CH2CHCH2 on Co/Si-terminated CoSi(100) in the presence of preadsorbed silicon (13.7 × 10¹⁴ atoms/cm²), slab cell with a surface area of 1.17 nm² by optB88-vdW//rev-vdW-DF2 (remark: the same calculation in rev-vdW-DF2 missed its lab check on clean surfaces; the surface itself rearranges; the layer rearranges into a higher form than its reference, and a lower one may exist) => E_form using CH4 gas and H2 gas as references 1.71 eV, ΔE_ads relative to the clean surface (positive = weaker adsorption) -0.12 eV
hexagonal La2O3 (space group P-3m1), Y on La's site, in its lowest form at each charge by DD-r²SCAN (remark: the supercell may bias an open shell's anisotropy; not checked against measurements) => P_min (q = +1, EF at VBM), lowest principal value of the elastic dipole tensor Pij (P > 0 for expansion) -5.4 eV, P2 (principal elastic dipole components ordered P1 ≤ P2 ≤ P3, positive = expansive), q = +1, EF = E_VBM -1.8 eV, largest principal elastic dipole component, q = +1, Fermi level referenced to and set at the VBM (positive sign for lattice dilation) -1.3 eV
a-InGaZnO (In:Ga:Zn = 1:1:2), nearest metal to an H on metal at an O vacancy holding two H (charge +2) by HSE06 ΔSCF on r²SCAN geometries (remark: not checked against measurements; a learned potential made the glass; without the cell's charged background, about 0.2 eV higher per unit of positive charge; some sites include a lasting rearrangement of the glass) => Zn 2p binding energy minus its mean value in the defect-free film (averaged over 4 Zn sites) 0.42 eV, minimum Zn 2p core-level binding-energy shift over 4 Zn sites (relative to the Zn mean in the defect-free film) 0.02 eV, Zn 2p BE shift vs. the defect-free film's Zn mean (highest of 4 sites occupied by Zn) 0.63 eV
reaction Al(dmap)Cl2* → AlCl2* + dmap* on Al/Ni-terminated NiAl(110), dmap: 1-dimethylamino-2-propoxide by optB88-vdW//rev-vdW-DF2 (remark: the same calculation in rev-vdW-DF2 missed its lab check; an adsorbate has partly split; DFT didn't follow the whole path) => forward barrier Ea,fwd, referenced to the adsorbed reactant 1.26 eV
the gas-phase dissociative electron attachment e⁻ + YFCl2 → YFCl⁻ + Cl by PBE0-D3(BJ)//ωB97X-D3(BJ) (remark: not checked against measurements) => thermodynamic energy threshold E_thr at 0 K 4.00 eV
CH2-bridged OSG (SiCOH) with CH2 at 25% of the bridging sites (modeled as Si32C16O48H32), one CO2 molecule, static, min.-energy site, 1 cell, d(center–nearest atom) = 2.76 Å in pristine glass, min. contact d(O···H) = 2.62 Å by r²SCAN+rVV10 (remark: the glass is a bond-switching model) => largest harmonic wavenumber of the guest species with the host immobilized 2410 cm^-1, 2nd highest harmonic frequency from the guest-only partial Hessian 1350 cm^-1, 3rd highest harmonic eigenfrequency of the guest with the glass immobilised 640 cm^-1, 4th highest harmonic vibrational wavenumber of the guest in the rigid glass 630 cm^-1, 5th highest harmonic vibrational wavenumber of the guest in the rigid glass 160 cm^-1, 6th highest harmonic vibrational wavenumber of the guest in the rigid glass 90 cm^-1
non-crystalline SiO2 carrying 4.1 OH per nm² of surface, C atom (in a molecule with no bond to the surface; bonded to 2 H, O and C; one of 4 alike) of intact adsorbed Si(OEt)4, adsorption density 0.69 nm⁻² by r²SCAN ΔSCF on r²SCAN+rVV10 geometries (remark: its lab check passed, but had no case like this; one small patch, and a learned potential made the glass; the surface is metastable, as it has a lower form) => C 1s core-electron binding energy (CEBE) from the adsorbate-free substrate's vacuum level on a scale anchored to one measured line 292.21 eV
one Re atom on free-standing monolayer 1H-MoS2 with two S vacancies, one in each face and as close as they can be by rev-vdW-DF2 on r²SCAN+rVV10 geometries (remark: the same calculation in r2SCAN+rVV10 missed its lab check) => energy relative to an adatom on the pristine sheet at its deepest site -2.80 eV, transition-state energy for passing through the sheet, relative to an adatom on the pristine sheet -0.58 eV
gaseous vtms, 10 Pa in 100 Pa of N2, vtms: vinyltrimethylsilane, SiC5H12 by unimolecular rate theory on PBE0-D3(BJ) (remark: the same calculation in ωB97M-V missed its lab check on main-group rates; faster routes may be missing) => log10(k_max / s⁻¹) for total one-step unimolecular decomposition at 100 °C, with k_max an upper bound -31.8, log10(k_max / s⁻¹) for total one-step unimolecular decomposition at 200 °C, with k_max an upper bound -21.1, log10(k_max / s⁻¹) for total one-step unimolecular decomposition at 300 °C, with k_max an upper bound -14.1, log10(k_max / s⁻¹) for total one-step unimolecular decomposition at 400 °C, with k_max an upper bound -9.2, temperature for an upper-limit total one-step unimolecular decomposition rate of 0.01 s⁻¹ 635 °C
gaseous OPh, name: phenoxyl radical by binary-encounter-Bethe (BEB) theory on Hartree-Fock orbitals with an ωB97M-V threshold (remark: not checked against measurements) => k_ion (Maxwellian electrons, kBT = 2 eV) 2.8e-16 m³/s, k_ion (Maxwellian electrons, kBT = 3 eV) 2.2e-15 m³/s, k_ion (Maxwellian electrons, kBT = 5 eV) 1.4e-14 m³/s, k_ion (Maxwellian electrons, kBT = 10 eV) 7.9e-14 m³/s
polar orthorhombic (Pca21) ZrO2 with Te on 6.25% of the cation sites, stress-free, one quasi-random Zr30Te2O64 cell, single domain, axis 1 the long one and 3 along the polarization as counted from fluorite by r²SCAN+rVV10 (remark: not checked against measurements) => elastic stiffness constant C44 87 GPa, elastic stiffness constant C55 89 GPa, elastic stiffness constant C66 118 GPa
(110) surface of rutile (P42/mnm) SnO2, bare, lowest termination found by r²SCAN+rVV10 (remark: not checked against measurements) => surface energy 1.54 J/m²
phosphosilicate glass with one P to eight Si (modelled as Si32P4O74), reaction P-O + HF → P-F + H-O of one molecule with one P-O bond, at one 1.58 Å bond picked for a low transition state, with the attacked P bonded to 4 O, and the leaving O to 2 P at an angle of 132° to the bond by r²SCAN on r²SCAN+rVV10 geometries (remark: not checked against measurements; the glass is a bond-switching model; other bonds change too; the molecule is no longer intact at the start) => E(pre-reaction complex) − E(empty glass) − E(free molecule) -0.25 eV
a single Cu adatom on Si0.5Ge0.5(100)-(2×1), with one H on each dimer atom, unreacted with the surface by HSE06+D3(BJ)//r²SCAN+rVV10 (remark: the same calculation in r2SCAN+rVV10 missed its lab check; an atom lies within the surface) => single-atom adsorption strength relative to the gas-phase atom (higher = more strongly bound) 1.65 eV
the intermediate in the aqueous cleavage of the In-Sb bond of InCl2(H2O)-SbH2 (a cluster model of InSb) by acid hydrolysis with H3O⁺, 3 further explicit waters, etchant at 1 mol/L, hydrolysis; at this point: with the bond whole and no new group other than water on the metal by ωB97M-V/SMD//B3LYP-D4 => Wiberg bond index (WBI) for the In-Sb bond to the departing group 0.58, IAO-derived charge of the indium center 1.17 e, IAO charge q(Sb) of the leaving atom 0.58 e
isolated V atom on a suspended pristine 1H-MoS2 monolayer, saddle-point geometry for through-sheet diffusion by r²SCAN+rVV10 => atom–sheet distance, measured from the sheet's mid-plane 0.60 Å, q_Bader(V) 1.19 e, V magnetic moment (Hirshfeld) 0.25 μ_B, net magnetic moment (spin) 1 μ_B, shortest V–S distance d_min 2.19 Å, shortest V–Mo distance d_min 2.27 Å